Ga substituting for Ge in Ge3N4 in I-43d (1 in 12) was studied in DFT (PBEsol), where its cell parameter a equals 6.827 Å, its ⟨d⟩ from the doped site to its 4 NNs equals 1.907 Å and its change in average atomic volume equals 0.837 %.
Within DFT (PBE), the (11-20) surface of Al2SbP in R3m (8.2 Å film) (remark: doubtful: it includes the strain energy of another functional's geometry) is found to have a surface energy of 0.6 J/m2.
SiC in P-6m2 was studied in r2SCAN meta-GGA, where its highest Gamma-point phonon wavenumber of the calculated cell equals 890.0 cm⁻¹.
Within PBE+D3(BJ), HfZrSnSe6 in Cm is found to have an average layer-to-layer distance of 6.077 Å.
Within revPBE, Si2GeC in P-4m2 (remark: doubtful: the cell and its end members may not have kept one structure) is found to have a ΔE_mix vs. F-43m SiC and F-43m SiGe of 440.1 meV atom⁻¹.
beta-tin-type InSb in I-4m2 was studied in DFT (PBEsol), where its cell parameter a equals 5.816 Å, its lattice constant c equals 3.166 Å, its calculated density equals 7.338 g/cc, its average nearest-neighbor distance equals 3.014 Å and its closest atom–atom distance equals 3.014 Å. When InSb (F-43m) is measured, the density is 5.789 g/cm³ (single crystal, 293 K).
Within HSE06 hybrid DFT, the (110) YAl2N3 surface in Cmc2_1 (thickness t = 10.0 Å) is found to have a calculated energy band gap of 2.9 eV.
Within rev-vdW-DF2, a freestanding sheet of GeO in P4/nmm (layer count 1) is found to have a cleavage energy of 0.5 J/m2.
the (110) L10-ordered MnGa surface (thickness t = 15.3 Å) was studied in DFT (PBEsol), where its DOS within ~0.2 eV of E_F equals 0.597 states/eV per atom, its DOS spin polarization near E_F equals -24.52 % and its highest spin moment of any atom equals 3.242 μB.
A neutral Te interstitial in Ga4TeSeS2 in P3m1 (32-atom cell, from the pure elements) was studied in PET-OMAD-S+D3(BJ) (machine-learned potential), where its formation energy equals 2.2 eV.
B2 MgSc was studied in DFT-LDA, where its DOS within ~0.4 eV of E_F equals 1.157 states/eV per atom.
A substitutional cobalt impurity at the nickel site (Co_Ni) in LaNiSi in I4_1md (-1.5% biaxial strain in the (001) plane (indexed on the ordered cell), 1 in 10) was studied in r2SCAN+rVV10, where its DOS within ~0.4 eV of E_F equals 0.732 states/eV per atom.
A freestanding sheet of ordered Hf0.8Zr0.2S2 in C2/m (layer count 1) was studied in DFT-LDA, where its calculated energy band gap equals 1.0 eV.
A freestanding sheet of HfZrSe3Te in Pm (2 monolayers) was studied in DFT-LDA, where its workfunction equals 5.2 eV.
Within DFT (PBEsol), Sn3SiC4 in P-43m is found to have a cell parameter a of 4.858 Å.
Within DFT-LDA, the (100) surface of WMoSi4 in C2/m (7.8 Å film) is found to have an average nearest-neighbor distance of 2.512 Å, a vertical distance between the film's topmost and bottommost nuclei of 6.252 Å and a closest atom–atom distance of 2.499 Å.